First-principles data

Calculations on the gas-phase dissociative ionization e⁻ + PBr2 → PBr + Br⁺ + 2 e⁻ with B2GP-PLYP-D3(BJ)//ωB97X-D3(BJ) (remark: not checked against measurements) yield a thermodynamic threshold energy at 0 K of 14.30 eV.